Calculated properties

At the r2SCAN+rVV10 level, one Xe atom in amorphous Si46N32C26H28 (SiCN:H, [H] = 21 at.%) (at one cell's bottleneck, in a ring of 11 Si, 5 C and 6 N atoms, centred 1.83 Å from the nearest atom of the undisturbed glass, closest contact Xe to H 2.49 Å) (remark: the glass is a bond-switching model) shows a length of the hop over the barrier of 5.1 Å, a largest net move of an atom of the glass in the hop over the barrier of 0.4 Å, a barrier of that single hop from its shallower side (at coarser settings) of 1.03 eV and a barrier of that single hop from its deeper side (at coarser settings) of 1.27 eV.

According to r2SCAN+rVV10, one He atom in glassy Al2SiO5 (at one cell's bottleneck, in a ring of 3 Al, 3 Si and 6 O atoms, centred 1.71 Å from the nearest atom of the undisturbed glass, closest contact He to O 2.24 Å) (remark: a learned potential made the glass) has a length of the hop over the barrier of 4.0 Å, a largest net move of an atom of the glass in the hop over the barrier of 0.1 Å, a barrier of that single hop from its shallower side (at coarser settings) of 0.54 eV and a barrier of that single hop from its deeper side (at coarser settings) of 0.55 eV.

According to r2SCAN+rVV10, one H2O molecule in methyl-terminated OSG (SiCOH) with Me/Si ≈ 0.33 (Si30C10O55H30 cell) (at one cell's bottleneck, centred 1.13 Å from the nearest atom of the undisturbed glass, closest contact H to O 1.84 Å) (remark: the glass is a bond-switching model) has a length of the hop over the barrier of 4.6 Å, a largest net move of an atom of the glass in the hop over the barrier of 0.6 Å, a barrier of that single hop from its shallower side (at coarser settings) of 0.38 eV and a barrier of that single hop from its deeper side (at coarser settings) of 0.44 eV.

At the r2SCAN+rVV10 level, one NH3 molecule in hydrogenated amorphous silicon carbide (a-SiC:H, 42 at.% H, Si40C44H60 cell) (at one cell's bottleneck, centred 1.47 Å from the nearest atom of the undisturbed glass, closest contact H to H 1.69 Å) (remark: the glass is a bond-switching model; a lower path may be missing) shows a length of the hop over the barrier of 3.8 Å, a largest net move of an atom of the glass in the hop over the barrier of 0.4 Å, a barrier of that single hop from its shallower side (at coarser settings) of 0.33 eV and a barrier of that single hop from its deeper side (at coarser settings) of 0.83 eV.

At the r2SCAN+rVV10 level, one Ar atom in glassy Si3N4 (at one cell's bottleneck, centred 1.92 Å from the nearest atom of the undisturbed glass, closest contact Ar to N 2.36 Å) (remark: a learned potential made the glass; bonds of the glass change; the gas only turns or shifts at the saddle; counted from a lower form of the glass; a lower path may be missing) shows a length of the hop over the barrier of 0.4 Å, a largest net move of an atom of the glass in the hop over the barrier of 1.2 Å, a barrier of that single hop from its shallower side (at coarser settings) of 0.24 eV and a barrier of that single hop from its deeper side (at coarser settings) of 1.32 eV.

According to r2SCAN+rVV10, one CH4 molecule in bond-switching model of amorphous SiO2 at normal density (at one cell's bottleneck, in a ring of 8 Si and 8 O atoms, centred 2.13 Å from the nearest atom of the undisturbed glass, closest contact H to O 2.18 Å) (remark: the glass is a bond-switching model) has a length of the hop over the barrier of 6.3 Å, a largest net move of an atom of the glass in the hop over the barrier of 0.1 Å, a barrier of that single hop from its shallower side (at coarser settings) of 1.62 eV and a barrier of that single hop from its deeper side (at coarser settings) of 1.62 eV.

At the r2SCAN+rVV10 level, one He atom in hydrogenated a-C containing 36 atom % H (C96H54 supercell) (at one cell's bottleneck, centred 1.75 Å from the nearest atom of the undisturbed glass, closest contact He to H 1.84 Å) (remark: the glass is a bond-switching model) shows a length of the hop over the barrier of 2.3 Å, a largest net move of an atom of the glass in the hop over the barrier of 0.2 Å, a barrier of that single hop from its shallower side (at coarser settings) of 0.02 eV and a barrier of that single hop from its deeper side (at coarser settings) of 0.17 eV.

According to r2SCAN+rVV10, one Ar atom in amorphous SiBCN with 8% H (modelled as Si28B24N54C8H10) (at one cell's bottleneck, in a ring of 4 Si, 4 B, 2 C and 6 N atoms, centred 1.71 Å from the nearest atom of the undisturbed glass, closest contact Ar to H 2.22 Å) (remark: the glass is a bond-switching model) has a length of the hop over the barrier of 11 Å, a largest net move of an atom of the glass in the hop over the barrier of 1.5 Å, a barrier of that single hop from its shallower side (at coarser settings) of 1.72 eV and a barrier of that single hop from its deeper side (at coarser settings) of 1.75 eV.

At the r2SCAN+rVV10 level, one CO2 molecule in amorphous SiO2 with one OH group per six Si atoms (Si36O75H6 model) (at one cell's bottleneck, centred 2.14 Å from the nearest atom of the undisturbed glass, closest contact O to H 1.83 Å) (remark: the glass is a bond-switching model; a lower path may be missing) shows a length of the hop over the barrier of 3.4 Å, a largest net move of an atom of the glass in the hop over the barrier of 2.4 Å, a barrier of that single hop from its shallower side (at coarser settings) of 0.37 eV and a barrier of that single hop from its deeper side (at coarser settings) of 0.47 eV.

According to r2SCAN+rVV10, one Ne atom in glassy HfO2 (at one cell's bottleneck, in a ring of 5 Hf and 5 O atoms, centred 0.82 Å from the nearest atom of the undisturbed glass, closest contact Ne to O 2.18 Å) (remark: a learned potential made the glass; bonds of the glass change) has a length of the hop over the barrier of 3.5 Å, a largest net move of an atom of the glass in the hop over the barrier of 0.6 Å, a barrier of that single hop from its shallower side (at coarser settings) of 0.67 eV and a barrier of that single hop from its deeper side (at coarser settings) of 0.78 eV.

At the r2SCAN+rVV10 level, one He atom in glassy Si2N2O (at one cell's bottleneck, in a ring of 7 Si, 6 N and 1 O atoms, centred 1.91 Å from the nearest atom of the undisturbed glass, closest contact He to O 2.04 Å) (remark: a learned potential made the glass) shows a length of the hop over the barrier of 2.6 Å, a largest net move of an atom of the glass in the hop over the barrier of 0.0 Å, a barrier of that single hop from its shallower side (at coarser settings) of 0.30 eV and a barrier of that single hop from its deeper side (at coarser settings) of 0.63 eV.

According to r2SCAN+rVV10, one CH4 molecule in amorphous silicon oxycarbide with 9% C and no H (modelled as Si42C10O64) (at one cell's bottleneck, in a ring of 12 Si, 1 C and 11 O atoms, centred 2.7 Å from the nearest atom of the undisturbed glass, closest contact H to O 2.16 Å) (remark: the glass is a bond-switching model) has a length of the hop over the barrier of 6.6 Å, a largest net move of an atom of the glass in the hop over the barrier of 0.0 Å, a barrier of that single hop from its shallower side (at coarser settings) of 0.31 eV and a barrier of that single hop from its deeper side (at coarser settings) of 0.34 eV.

According to r2SCAN+rVV10, one CH4 molecule in glassy Si4O5N2 (at one cell's bottleneck, in a ring of 6 Si, 3 N and 3 O atoms, centred 1.97 Å from the nearest atom of the undisturbed glass, closest contact H to O 1.89 Å) (remark: a learned potential made the glass) has a length of the hop over the barrier of 5.7 Å, a largest net move of an atom of the glass in the hop over the barrier of 0.5 Å, a barrier of that single hop from its shallower side (at coarser settings) of 1.06 eV and a barrier of that single hop from its deeper side (at coarser settings) of 2.02 eV.

According to r2SCAN+rVV10, one HCl molecule in OSG (SiCOH) with a Si-CH2-Si to Si-O-Si ratio of 1:3 (Si32C16O48H32 cell) (at one cell's bottleneck, in a ring of 10 Si, 3 C and 7 O atoms, centred 1.3 Å from the nearest atom of the undisturbed glass, closest contact H to O 1.71 Å) (remark: the glass is a bond-switching model; the top is approximate, as no saddle converged) has a length of the hop over the barrier of 4.9 Å, a largest net move of an atom of the glass in the hop over the barrier of 0.8 Å, a barrier of that single hop from its shallower side (at coarser settings) of 1.03 eV and a barrier of that single hop from its deeper side (at coarser settings) of 1.15 eV.

At the r2SCAN+rVV10 level, one Ar atom in fluorinated silica glass (SiOF) at 7 at.% F (simulated as Si36F8O68) (at one cell's bottleneck, in a ring of 8 Si and 8 O atoms, centred 1.76 Å from the nearest atom of the undisturbed glass, closest contact Ar to F 2.62 Å) (remark: the glass is a bond-switching model) shows a length of the hop over the barrier of 3.9 Å, a largest net move of an atom of the glass in the hop over the barrier of 1.0 Å, a barrier of that single hop from its shallower side (at coarser settings) of 0.07 eV and a barrier of that single hop from its deeper side (at coarser settings) of 1.12 eV.

At the r2SCAN+rVV10 level, one H2 molecule in glassy HfSiO4 (at one cell's bottleneck, in a ring of 4 Hf, 2 Si and 6 O atoms, centred 2 Å from the nearest atom of the undisturbed glass, closest contact H to O 2.10 Å) (remark: a learned potential made the glass) shows a length of the hop over the barrier of 3.0 Å, a largest net move of an atom of the glass in the hop over the barrier of 0.2 Å, a barrier of that single hop from its shallower side (at coarser settings) of 0.20 eV and a barrier of that single hop from its deeper side (at coarser settings) of 0.38 eV.

According to r2SCAN+rVV10, one NH3 molecule in amorphous Si36N22C28H54 (SiCN:H, [H] = 39 at.%) (at one cell's bottleneck, in a ring of 12 Si, 5 C and 7 N atoms, centred 1.38 Å from the nearest atom of the undisturbed glass, closest contact H to H 1.83 Å) (remark: the glass is a bond-switching model; a lower path may be missing) has a length of the hop over the barrier of 7.2 Å, a largest net move of an atom of the glass in the hop over the barrier of 0.4 Å, a barrier of that single hop from its shallower side (at coarser settings) of 1.64 eV and a barrier of that single hop from its deeper side (at coarser settings) of 1.71 eV.

At the r2SCAN+rVV10 level, one HF molecule in hydrogenated amorphous silicon, with 10% H (modelled as H12Si108) (at one cell's bottleneck, in a ring of 10 Si atoms, centred 2.02 Å from the nearest atom of the undisturbed glass, closest contact H to Si 2.22 Å) (remark: a learned potential made the glass; bonds of the glass change; for the intact gas, which may also react with the glass; another electronic state may be lower; one of the path's saddles is unconfirmed, so the barrier may be too low) shows a length of the hop over the barrier of 1.2 Å, a largest net move of an atom of the glass in the hop over the barrier of 1.4 Å, a barrier of that single hop from its shallower side (at coarser settings) of 0.41 eV and a barrier of that single hop from its deeper side (at coarser settings) of 1.39 eV.

At the r2SCAN+rVV10 level, one triplet O2 molecule in amorphous SiOCN (hydrogen content 11 at.%, cell composition Si40O40N18C10H14) (at one cell's bottleneck, in a ring of 7 Si, 2 N and 5 O atoms, centred 1.73 Å from the nearest atom of the undisturbed glass, closest contact O to O 2.37 Å) (remark: the glass is a bond-switching model; the search can miss sites where the gas takes an electron or reacts) shows a length of the hop over the barrier of 7.0 Å, a largest net move of an atom of the glass in the hop over the barrier of 0.1 Å, a barrier of that single hop from its shallower side (at coarser settings) of 1.86 eV and a barrier of that single hop from its deeper side (at coarser settings) of 1.87 eV.

According to r2SCAN+rVV10, one Kr atom in borophosphosilicate glass (Si28B6P4O75, B:P:Si = 3:2:14) (at one cell's bottleneck, in a ring of 5 Si, 2 P and 7 O atoms, centred 0.89 Å from the nearest atom of the undisturbed glass, closest contact Kr to O 2.79 Å) (remark: the glass is a bond-switching model; bonds of the glass change; counted from a lower form of the glass) has a length of the hop over the barrier of 6.3 Å, a largest net move of an atom of the glass in the hop over the barrier of 0.4 Å, a barrier of that single hop from its shallower side (at coarser settings) of 1.07 eV and a barrier of that single hop from its deeper side (at coarser settings) of 1.30 eV.

At the r2SCAN+rVV10 level, one N2 molecule in glassy Al2O3 (at one cell's bottleneck, in a ring of 5 Al and 5 O atoms, centred 0.79 Å from the nearest atom of the undisturbed glass, closest contact N to Al 2.18 Å) (remark: a learned potential made the glass; bonds of the glass change; for the intact gas, which may also react with the glass; a lower path may be missing) shows a length of the hop over the barrier of 4.6 Å, a largest net move of an atom of the glass in the hop over the barrier of 0.5 Å, a barrier of that single hop from its shallower side (at coarser settings) of 3.24 eV and a barrier of that single hop from its deeper side (at coarser settings) of 3.26 eV.

At the r2SCAN+rVV10 level, one Xe atom in porous OSG (SiCOH) network of composition Si27C18O45H54 with three Si atoms for every two methyl groups (at one cell's bottleneck, centred 2.39 Å from the nearest atom of the undisturbed glass, closest contact Xe to H 3.01 Å) (remark: the glass is a bond-switching model; the gas only turns or shifts at the saddle; one of the path's saddles is unconfirmed, so the barrier may be too low; the top is approximate, as no saddle converged) shows a length of the hop over the barrier of 0.2 Å, a largest net move of an atom of the glass in the hop over the barrier of 0.6 Å, a barrier of that single hop from its shallower side (at coarser settings) of 0.20 eV and a barrier of that single hop from its deeper side (at coarser settings) of 0.21 eV.

At the r2SCAN+rVV10 level, one H2 molecule in glassy AlN (at one cell's bottleneck, in a ring of 3 Al and 3 N atoms, centred 1.63 Å from the nearest atom of the undisturbed glass, closest contact H to N 1.67 Å) (remark: a learned potential made the glass; for the intact gas, which may also react with the glass) shows a length of the hop over the barrier of 3.1 Å, a largest net move of an atom of the glass in the hop over the barrier of 0.2 Å, a barrier of that single hop from its shallower side (at coarser settings) of 2.66 eV and a barrier of that single hop from its deeper side (at coarser settings) of 3.44 eV.

According to r2SCAN+rVV10, one H2 molecule in amorphous SiOₓ with x = 1.5 (modelled as Si44O66) (at one cell's bottleneck, in a ring of 10 Si and 9 O atoms, centred 2.51 Å from the nearest atom of the undisturbed glass, closest contact H to O 2.22 Å) (remark: the glass is a bond-switching model) has a length of the hop over the barrier of 5.1 Å, a largest net move of an atom of the glass in the hop over the barrier of 0.0 Å, a barrier of that single hop from its shallower side (at coarser settings) of 0.11 eV and a barrier of that single hop from its deeper side (at coarser settings) of 0.14 eV.